Computed values

HSE06 ΔSCF on r²SCAN+rVV10 geometries run on α-cristobalite SiO2(101) with 4.9 single silanols per nm², C atom (in C4H10BO2; bonded to 2 H, O and C; one of 2 alike) of the adsorbed product of the step O-H* + B(OEt)3 → O-B(OEt)2* + EtOH, coverage 0.61 per nm² (remark: not checked against measurements; the product may have lower forms) finished: core-level C 1s binding-energy shift (relative to C bonded to 2 H, O and C in gaseous B(OEt)3) = -0.08 eV
DFT-r2SCAN run on a-InGaZnO (In:Ga:Zn = 3:2:1), Ga atom (bonded to 4 O; 2.79 Å from the defect) at interstitial H (charge +1; as a hydroxyl; nearest metals In at 2.6 Å, In at 2.7 Å, In at 2.7 Å, Ga at 2.8 Å and In at 3.0 Å) (remark: such values missed their lab check; a learned potential made the glass) finished: ⁷¹Ga quadrupole coupling C_Q (eQV_zz/h) = 22.9 MHz, asymmetry parameter of the nuclear quadrupole interaction = 0.68
ωB97M-V//ωB97X-D3(BJ) run on gas-phase dissociation Al(OH)(Me-amd)2⁺ → Al(OH)(Me-amd)⁺ + Me-amd, Me-amd: N,N'-dimethylacetamidinato (remark: not checked against measurements) finished: energy of dissociation at 0 K = 2.83 eV
PBEsol on rescaled r²SCAN geometries run on vanadium disilicide (VSi2) in P6222, freestanding NW (wire axis ∥ [2-1-10], D = 0.65 nm), V4Si8 per period, 12 atoms in total (remark: partly reconstructed from the ideal cut; functionals differ widely on its moments) finished: N(E_F) = 0.684 states/(eV atom)
RPBE ΔSCF on r²SCAN+rVV10 geometries run on adsorbate-free W (110) facet, F atom (in F4W; bonded to W) of the adsorbed product of the step WF5* → WF4* + F* (earlier: WF6 dissociates at its bond to F), coverage 0.88 × 10¹⁴ cm⁻² (remark: not checked against measurements; the product may have lower forms) finished: BE(F 1s) + Φ(adsorbate-free surface) − BE(F 1s, F bonded to W in WF6 gas) = -3.82 eV
r²SCAN+rVV10 run on w-AlN:Fe with Fe at 8.33% of cation sites, fully relaxed, single Al44Fe4N48 SQS finished: ε_11^S (static, ⊥ c) = 8.26, ε_33^S (static) = 9.77
rev-vdW-DF2 run on reaction Ru(PhEt)(chd)* → Ru(cyclo[CH2CHCHCHCHCH])(PhEt)* + H* on Ru(0001) precovered with 7.5 CO per nm², 1.59 nm² cell, PhEt: ethylbenzene, chd: 1,3-cyclohexadiene (remark: this method missed its lab check on clean surfaces' barriers; any barrier to entering the layer is left out) finished: apparent activation energy relative to the gas-phase reactant = -1.31 eV
rev-vdW-DF2 run on reaction Sc(Me-amd)Cp2* + H* → Sc(Me-amd)(Cp)* + CpH* on Al/Sc-terminated Al3Sc(111) precovered with 6.9 H per nm², 2.03 nm² cell, Me-amd: N,N'-dimethylacetamidinate (remark: this method missed its lab check on clean surfaces' barriers; the layer rearranges into a higher form than its reference, and a lower one may exist; the search may have missed a lower arrangement of the layer; the barrier may be too low, as DFT didn't follow the whole path; DFT didn't follow the whole path; the saddle is mainly another motion than the bond's breaking) finished: energy barrier measured from the isolated adsorbed reactants = 1.58 eV
DFT-HSE06 run on Ag on Mo's site in free-standing monolayer 2H-MoSe2 (remark: such values missed their lab check) finished: (0/+1) donor level above the valence band = 0.29 eV, (0/+1) donor level below the conduction band = 1.69 eV, defect level ε(+1/0) with respect to the vacuum level = -5.43 eV, (-1/0) acceptor level above the valence band = 1.34 eV, (-1/0) acceptor level below the conduction band = 0.64 eV, defect level ε(0/-1) with respect to the vacuum level = -4.39 eV
DFT-r2SCAN run on a-Ga-Zn-O (cation ratio Ga:Zn = 1:1), O atom (bonded to 2 Ga and 1 Zn; 3.76 Å from the defect) at interstitial H (charge +1; as a hydroxyl; nearest metals Ga at 2.4 Å, Zn at 2.4 Å, Ga at 3.0 Å, Zn at 3.1 Å and Zn at 3.5 Å) (remark: not checked against measurements; a learned potential made the glass; without the cell's charged background, about 0.2 eV higher per unit of positive charge; with the core hole its sign may differ) finished: O 1s binding energy shift in the initial-state approximation, relative to the O mean in the pristine film = 0.18 eV, initial-state chemical shift of the O 1s XPS binding energy from the same atom's defect-free value = 0.07 eV
DD-PBE0 on HSE06 geometries run on monoclinic HfO2 in P21/c, Ti on Hf's site next to interstitial F, charge -2, spin 1/2, about C1 symmetry, nucleus: Hf with 7 O at 2.04 to 2.25 Å, 3.47 Å from the atom with the most spin (remark: hardly checked against measurements for such a metal; the isotropic part lacks core polarization) finished: isotropic hyperfine coupling constant of ¹⁷⁷Hf = 5.08 MHz, ¹⁷⁷Hf dipolar HFC A_dip (A∥ = A_iso + 2A_dip) = -0.14 MHz
DFT-HSE06 run on aluminum nitride (AlN), gallium–vacancy defect pair (Ga_Al–V_Al), charge -1, spin 1, about C1 symmetry, nucleus: N with 3 Al at 1.87 to 1.89 Å, with the most spin finished: p-orbital spin population in the atom's PAW sphere = 0.510 electrons
harmonic transition-state theory on RPBE//rev-vdW-DF2 run on reaction Mo(acac)3* → Mo(acac)2* + acac* on Mo(110) precovered with 1.1 acac per nm², 1.75 nm² cell, acac: acetylacetonate (remark: the layer rearranges into a higher form than its reference, and a lower one may exist; the barrier may be far too high, as the path may not begin at the reactant's lowest pose; close to its periodic image, so may depend on the cell's size; the search may have missed a lower arrangement of the layer; no saddle, and the path may rise further; may be too fast, as any rise to the separated fragments isn't counted) finished: log₁₀ of the forward rate constant k_f (s⁻¹) at 200 °C = 7.3, log₁₀ of the forward rate constant k_f (s⁻¹) at 300 °C = 8.4, log₁₀ of the forward rate constant k_f (s⁻¹) at 400 °C = 9.1
binary-encounter-Bethe (BEB) theory on G0W0 levels//ωB97X-D3(BJ) run on gaseous SiBr2I2, name: dibromodiiodosilane (remark: not checked against measurements) finished: Maxwellian-averaged ionization rate coefficient at an electron temperature of 2 eV = 8.8e-16 m³/s, Maxwellian-averaged ionization rate coefficient at an electron temperature of 3 eV = 6.9e-15 m³/s, Maxwellian-averaged ionization rate coefficient at an electron temperature of 5 eV = 4.2e-14 m³/s, Maxwellian-averaged ionization rate coefficient at an electron temperature of 10 eV = 1.9e-13 m³/s
DFT-r2SCAN run on a-In-Ga-O (cation ratio In:Ga = 3:1), metal with a share of the trapped electrons at interstitial H (charge -1; with two electrons trapped on metals) (remark: such values missed their lab check, which had only other elements; a learned potential made the glass; most sites may ionize in a larger cell; some sites aren't minima in HSE06; most sites include a lasting rearrangement of the glass; most sites are probably less stable than at charge +1) finished: site-averaged magnitude of C_Q for ¹¹⁵In (48 sites with In in that position) = 263 MHz, minimum magnitude of the ¹¹⁵In quadrupolar coupling constant C_Q over 48 In sites = 67 MHz, upper end of the range of ¹¹⁵In C_Q magnitudes at 48 indium sites = 565 MHz, 1σ variation over 48 In sites in the unsigned ¹¹⁵In NMR quadrupolar coupling C_Q = 99 MHz, mean magnitude of the ¹¹⁵In quadrupolar coupling constant C_Q over the 11 sites coordinated by 3 O = 344 MHz, mean magnitude of the ¹¹⁵In quadrupolar coupling constant C_Q over the 24 sites coordinated by 4 O = 258 MHz
finite-field PBEsol run on H/Si(001)-(2×1), those unreacted Si-H bonds that were held in place (13 per cell) around the step H* + H* → H2(g) (at neighbouring atoms of two dimers in one row (Si-H and Sn-H)), slab model with a cell area of 2.4 nm² (remark: not checked against measurements; each bond is taken as a local mode) finished: total stretching-mode intensity I_IR before the reaction step (surface-normal field) = 169 km/mol
ωB97X-D3(BJ) run on the gas-phase oxidative addition RhH(PF3)3 + SiH2Cl2 → RhH(SiH2Cl)Cl(PF3)3 (remark: the path may end in a higher isomer of the product) finished: molar reaction entropy Δ_rS at T = 298 K and p = 1 bar = -186.2 J/(mol K), ZPE contribution to the enthalpy of reaction = 7.4 kJ/mol
HSE06 on r²SCAN geometries run on a-Ga-Zn-O (cation ratio Ga:Zn = 1:2), Ga atom (bonded to 5 O; 2.40 Å from the defect) at interstitial H (charge +1; as a hydroxyl; nearest metals Ga at 2.4 Å, Zn at 2.5 Å, Zn at 2.6 Å, Zn at 2.8 Å and Ga at 2.9 Å) (remark: such values missed their lab check; a learned potential made the glass; includes a lasting rearrangement of the glass) finished: ⁷¹Ga quadrupole coupling C_Q (eQV_zz/h) = -13.3 MHz
rev-vdW-DF2 run on reaction Rh(C2H4)2(acac)(g) + 7/2 N2H4(g) → Rh(s) + 7 HCN(g) + 2 CO(g) + 11 H2(g), acac: acetylacetonate (remark: this method missed its lab check, putting depositions too far uphill) finished: electronic energy change of the reaction, ΔE = 11.25 eV, free energy of reaction, ΔG_r, at 200 °C and a partial pressure of 1 bar for each gas = -1.90 eV, free energy of reaction, ΔG_r, at 300 °C and a partial pressure of 1 bar for each gas = -4.03 eV, free energy of reaction, ΔG_r, at 400 °C and a partial pressure of 1 bar for each gas = -6.18 eV
DD-r²SCAN run on carbon (C) in Fd-3m, lithium substitutional, M_tot = 3 μ_B at q = 0, M_tot = 2 μ_B at q = -1 (remark: the spin is unsure; such values missed their lab check) finished: relaxation energy in charge state 0, from the equilibrium geometry of charge state -1 = 0.22 eV, HR factor, q = 0, starting at the q = -1 geometry = 3.2, effective mode energy in charge state 0, one-dimensional 0/-1 configuration coordinate = 69 meV, relaxation energy in charge state -1, from the equilibrium geometry of charge state 0 = 0.23 eV, HR factor, q = -1, starting at the q = 0 geometry = 3.6, effective mode energy in charge state -1, one-dimensional 0/-1 configuration coordinate = 63 meV
DFT-HSE06 run on InAl7N8 in Cm, vanadium (V, which isn't a vacancy) on In's site, an ordered alloy, with the pure elements as reservoirs (remark: a hybrid suits this metal reservoir poorly; not checked against measurements) finished: formation energy ΔE_f with the Fermi level at the center of the bandgap = -2.51 eV, most stable charge state with the Fermi level at midgap = 1 e, formation energy at the VBM for charge state +2 = -6.10 eV, formation energy at the VBM for charge state +1 = -4.78 eV, formation energy at the VBM for charge state 0 = -2.48 eV
HSE06 ΔSCF on r²SCAN+rVV10 geometries run on hydroxylated hexagonal La2O3(0001), with 10.0 OH per nm², surface O atom (bonded to 2 H and 2 La; donating 2 H bonds to O; 0.2 Å above the adsorbate-free surface's top heavy atom) beside reacted SiH2I2 (split into H2ISi (on O) and I (on La)), coverage 0.83 per nm² (remark: its lab check passed, but had no case like this; one of several forms of this termination; the surface is metastable, as it has a lower form; other products may be lower; a little less sure, as it converged slowly) finished: O 1s core ionization energy (relative to the vacuum level of the surface with no adsorbate, calibrated using one experimental peak) = 536.15 eV
DD-PBE0 on HSE06 geometries run on cubic yttria, vacancy–vacancy defect pair (V_O–V_Y), charge -2, spin 1/2, on the Y site with 6 O at a mean 2.28 Å, about C1 symmetry, nucleus: Y with 5 O at 2.11 to 2.34 Å, 3.7 Å from the atom with the most spin (remark: hardly checked against measurements for such a metal; the orbital term is left out, and may be large; the isotropic part lacks core polarization) finished: isotropic part of the ⁸⁹Y hyperfine tensor = -31.4 MHz, axial component b of the ⁸⁹Y hyperfine tensor (where A∥ = a + 2b) = -3.73 MHz
ωB97X-D3(BJ) run on gaseous Pt(CH3CH2O)(CH3)(CO)2 finished: net dipole moment = 1.75 D
r²SCAN with HSE06 band edges run on MgZn3Se4 in P-43m, substitutional ruthenium on the magnesium site, ordered phase of the alloy finished: ZPL energy for electron capture by the +2 charge state = 1.88 eV, lattice relaxation energy for electron capture by the +2 charge state = 0.32 eV, ⟨ħω⟩ (e⁻ capture, initial q = +2) = 20 meV, lower bound to the Huang-Rhys S factor for electron capture at a centre in charge state +2 = 16.3, classical electron capture barrier ΔE_b (initial charge +2) = 1.88 eV, FWHM at 300 K of the luminescence from electron capture by a centre of charge +2 = 0.31 eV
r²SCAN+rVV10 run on bare Ge(100) p(2×2) surface with tilted dimers, C atom (bonded to 3 H and Pt; one of 3 alike) of intact adsorbed Pt(MeCp)Me3, coverage 0.78 × 10¹⁴ cm⁻² (remark: partly dissociated, with a bond stretched by over 18%; at best metastable, as a reacted form is lower) finished: carbon–hydrogen bond length = 1.09 Å, carbon–platinum bond length = 2.09 Å, height relative to the topmost heavy atom of the surface before adsorption = 3.2 Å
LAK on r²SCAN geometries run on a-InGaZnO (In:Ga:Zn = 1:2:1), Ga atom (bonded to 4 O at 1.81 to 1.88 Å), sample 7, generated by quenching, no defect introduced (remark: such values missed their lab check; a learned potential made the glass) finished: ⁷¹Ga quadrupole coupling C_Q (eQV_zz/h) = 8.8 MHz
DFT-HSE06 run on HfZrO4 in Pc, Ag on Hf's site, net spin 0 μB at charge -1 and 1 μB at charge -2 (remark: the host also self-traps holes; such values missed their lab check) finished: full width at half maximum of the emission band at 0 K for hole capture at charge -2 = 0.51 eV
r²SCAN ΔSCF on HSE06 geometries run on amorphous InGaZnO4 capped with amorphous SiO2, Ga atom (bonded to 4 O at 1.78 to 1.93 Å; 4.3 Å from the defect's centre; 1.1 Å into the amorphous InGaZnO4 from the interface) at C on O's site with added H (charge +5; 5.2 Å into the amorphous InGaZnO4 from the interface) in a stack (remark: atoms' shifts narrowly missed their lab check; one small model of the interface; includes a wider rearrangement of the stack; an unsure alignment; atoms move off their sites) finished: Ga 2p core-level shift relative to the same atom in the defect-free structure = 0.65 eV
DFT-r2SCAN run on amorphous In-Zn oxide (In:Zn = 1:5), O atom (bonded to 2 In and 1 Zn; to 2 In and 2 Zn without the defect; 1.55 Å from the defect) at interstitial H (charge +1; as a hydroxyl; nearest metals Zn at 2.3 Å, Zn at 2.4 Å, Zn at 2.5 Å, Zn at 2.6 Å and Zn at 3.1 Å) (remark: not checked against measurements; a learned potential made the glass; without the cell's charged background, about 0.2 eV higher per unit of positive charge; with the core hole its sign may differ) finished: O 1s binding energy shift in the initial-state approximation, relative to the O mean in the pristine film = 0.14 eV, initial-state chemical shift of the O 1s XPS binding energy from the same atom's defect-free value = 0.07 eV
r²SCAN+rVV10//rev-vdW-DF2 run on solid Sc(C13H28N3)(C5H5)2 (C13H28N3 has SMILES CC(C)N=C([N-]C(C)C)N(C(C)C)C(C)C), hypothetical molecular crystal built by substitution into the Y analogue's structure, P21/c, 4 f.u. per primitive cell (remark: the same calculation in rev-vdW-DF2 missed its lab check on differences between like compounds) finished: sublimation energy excluding zero-point and thermal contributions = 147.1 kJ/mol, heat of sublimation at 298 K (approximated as static energy − 2RT) = 142.1 kJ/mol
rev-vdW-DF2 run on HfI4* + H* → HfI3* + HI* step on the (100) surface of HfN with mixed Hf/N termination (remark: this method missed its lab check; freeing the products takes more than this barrier; a reactant or product has no intact minimum) finished: energy barrier measured from the isolated adsorbed reactants = 2.67 eV